formula; symmetry; system; functional; remark; result
a bilayer of MoSiGeN4 (N-Si-N-Mo-N-Ge-N from the bottom) on WSi2N4 in AbBcBbA CaAbAaC stacking; -; sites lettered from the bottom, anions in capitals, strained to a common lattice; optB86b-vdW; not checked against measurements; "total energy relative to AbBcBbA BcCaCcB stacking 0.10 meV per unit cell; interlayer separation measured between the facing planes of atoms 2.988 angstrom; electrostatic potential step Δφ across the slab (vacuum above minus below) -717.9 mV; interlayer shear frequency ωS in the rigid-layer model 15.9 cm-1; layer-breathing phonon frequency with the layers treated as rigid 28.7 cm-1"
the intermediate in the aqueous cleavage of the Si-O bond of Si(CH3)2-O in the ring Si(CH3)2O(SiH2O)3 (a cluster model of a low-k organosilicate) by HF; -; "3 further explicit waters, etchant at 1 mol/L, associative path; at this point: adduct"; B3LYP-D4/C-PCM; -; "Si-O bond distance (bond to the leaving group) 1.736 angstrom; Si–F distance to the incoming group 1.866 angstrom; angle of the new bond relative to the bond to the leaving group 85 °"
non-crystalline In-Ga oxide of metal composition In:Ga = 3:1; -; "O atom (bonded to 3 In and 1 Ga; 3.17 Å from the defect) at an O vacancy (charge +2; the missing O was bonded to 3 In; nearest metals In at 2.5 Å, In at 2.6 Å, In at 2.9 Å, Ga at 3.1 Å and In at 3.2 Å)"; r2SCAN meta-GGA; "not checked against measurements; a learned potential made the glass; includes a lasting rearrangement of the glass; without the cell's charged background, about 0.2 eV higher per unit of positive charge; with the core hole its sign may differ"; "initial-state O 1s core-level binding energy shift relative to the O average in the defect-free film 0.00 eV; initial-state O 1s core-level binding energy shift relative to the same atom in the defect-free structure -0.03 eV"
baddeleyite-type hafnium dioxide; -; Hf-site W next to the Hf vacancy, charge -3, spin 1/2, about C1 symmetry, nucleus: W with 7 O at 1.81 to 2.31 Å, part of the defect and with the most spin; PBEsol on HSE06 geometries; "transition-metal guests' couplings missed their lab check; the orbital term is left out, and may be large; the isotropic part lacks core polarization"; axial hyperfine parameter b for ¹⁸³W (with A∥ = a + 2b) -31.1 MHz
reaction Ir(C2H4)2(acac)* → Ir(CH3C(O)CC(CH3)O)(C2H4)2* + H* on Ir(111) precovered with 5.6 CO per nm²; -; 1.61 nm² cell, acac: acetylacetonate; rev-vdW-DF2; the barrier may be too high, as the path starts above the reactants' lowest state; "C–H distance in the transition state, breaking bond 1.45 angstrom; imaginary frequency of the transition state (magnitude, rigid slab) 663 cm-1; net Bader charge of the adsorbate at the transition state -0.03 e; ZPE difference between transition state and initial state -0.23 eV"
clean β-Ga2O3(010); -; ordered monolayer of the thiol C8H18S (R-SH → RS* + H*, R = octyl, H* on a surface anion), coverage 4.37 molecules nm⁻², 3 per surface cell; r²SCAN+rVV10 on rev-vdW-DF2 geometries; "not checked against measurements; the uncoated surface has a lower, rebuilt form"; average reaction energy per adsorbate (uncoated surface and gas as reference, negative = favourable) -2.72 eV
short-circuited V(110)/Hf0.5Zr0.5O2(001)/V(110) capacitor with a polar Pca2_1 film; -; tFE = 8 cation layers, cation-ordered, V (bcc) strained to the FE, abrupt interfaces, single domain, P referenced to Fm-3m fluorite; PBEsol on r²SCAN+rVV10 geometries; "the same calculation in r2SCAN+rVV10 missed its lab check; includes any change in the interface's bonding"; change in electron barrier height on polarisation reversal (pointing away from the electrode minus towards it) 0.36 eV
bare InAs(110); -; reaction N2H4 → NHNH2* + H* (dissociative adsorption), 1.57 nm² cell; r²SCAN+rVV10; -; "transition-state interatomic distance of the H–As bond made in the reaction 1.61 angstrom; transition-state interatomic distance of the N–In bond made in the reaction 2.17 angstrom; R(H-N) in the transition-state geometry, bond broken 1.70 angstrom; lower bound on the magnitude of the imaginary frequency at the transition state 270 cm-1"
antipolar Pbca phase of HfO2 with 12.5% of the cations replaced by Gd, another 6.25% by Si and 3.12% of the O atoms removed for charge compensation; -; σ = 0, single SQS configuration, Hf26Gd4Si2O62; r²SCAN+rVV10; -; "effective coordination number of O 3.1; average bond length of O 2.083 angstrom"
GaP (gallium(III) phosphide); -; Ga-site Mg, charge -1, atom: P with 3 Ga at 2.32 to 2.33 Å and 1 Mg at 2.46 Å, 2.5 Å from the defect; r²SCAN ΔSCF; "such values missed their lab check, which had only other elements; one k-point can split like atoms by about 0.3 eV"; "ΔBE(P 2p) vs. defect-free bulk -0.83 eV; initial-state component of the phosphorus 2p XPS chemical shift, referenced to the defect-free host -0.93 eV; screening contribution to the P 2p binding-energy shift with respect to the pristine crystal 0.10 eV"
fluorinated bixbyite In2O3(111), with 3.4 F per nm²; -; reaction In* + 3 F* + Hdmae(g) → In vacancy + InF2(dmae)(g) + HF(g) (dmae = 2-dimethylaminoethoxide) at a top In atom (originally bonded to 3 O and 3 F), 1.78 nm² cell; HSE06-D3(BJ)//r²SCAN+rVV10; r2SCAN+rVV10 missed its lab check on which materials etch; overall reaction energy, normalized per atom removed 5.31 eV
H loss from SiH3N(C(CH3)(NCH(CH3)2))(CH(CH3)2)* to give SiH2N(C(CH3)(NCH(CH3)2))(CH(CH3)2)* + H* on CoSi2(110) (Co/Si-terminated); -; -; r²SCAN+rVV10//rev-vdW-DF2; "the same calculation in rev-vdW-DF2 missed its lab check; a lower, chelated state may have been missed; it probably has a faster way to split"; reaction barrier measured from the adsorbed reactant 0.67 eV
tetragonal Ti2CN; I41/amd; interstitial Mn (Mn_i) diffusion, ordered alloy; r2SCAN meta-GGA; not checked against measurements; "migration energy along [100] 0.26 eV; 3D migration barrier 1.07 eV; solution energy at the highest saddle point, relative to bulk Mn 7.09 eV"
alpha-quartz silicon dioxide; P3221; Si-site P next to the Si vacancy, spin state with total moment 1 μB for defect charge 0 and 0 μB for defect charge -1, metastable form of the defect at charge 0; r2SCAN meta-GGA; -; "generalised configuration coordinate offset ΔQ between the 0 and -1 charge states 6.93 amu^½ Å; largest atomic displacement between the 0 and -1 charge states 0.60 angstrom"
h-BN; P63/mmc; B on N's site next to B on N's site, at the measured lattice, charge +1, spin 1/2, about Cs symmetry, nucleus: N with 3 B at 1.40 to 1.42 Å, 2.51 Å from the atom with the most spin; HSE06 hybrid DFT; -; atomic p spin population ρp (PAW sphere) 0.058 electrons
glassy TeO2; -; reaction Te-O + NH3 → Te-NH2 + H-O of one molecule with one Te-O bond, product of attack on a representative 1.99 Å Te–O bond, attacked Te initially coordinated by 4 O, leaving O by 2 Te at 123° to that bond; r²SCAN+rVV10; "a learned potential made the glass; other bonds change too; the attacked bond doesn't fully break"; "net Bader charge of the tellurium atom under attack 2.25 e; net Bader charge on the departing O -1.27 e; Bader effective charge of the N atom originating from the molecule -1.32 e; atoms-in-molecules (AIM) net charge of the transferred hydrogen 0.65 e"